DFT results

- interstitial carbon at the coincidence-lattice interface between Si-terminated CoSi<sub>2</sub>(111) and Si-terminated 3C-SiC(111), area per solute 1.10 nm², supercell with 9:13 surface cells, rotation angle 13.9°, in-plane strains in SiC of 1.5% and 1.5%: RPBE (remark: not checked against measurements; an idealized interface, with no sites tried inside the SiC; it's nearly two separate defects in one place) segregation energy from its most stable form, which pushes one Co off its site into an interstice, in bulk CoSi2 (negative if bound) (most stable site) -1.95 eV
- interstitial B at the coincidence interface of Si-terminated CoSi2(111) with β-Si3N4(0001), area per solute 0.49 nm², supercell with 4:1 surface cells, rotation angle 0°, in-plane strains in Si<sub>3</sub>N<sub>4</sub> of -1.2% and -1.2%: DFT-r2SCAN (remark: not checked against measurements; an idealized interface, with no sites tried inside the Si3N4; it's nearly two separate defects in one place; depends on the coverage, as the cell is narrow) segregation energy from its most stable form, which pushes one Co off its site into an interstice, in bulk CoSi2 (negative if bound) (most stable site) -0.03 eV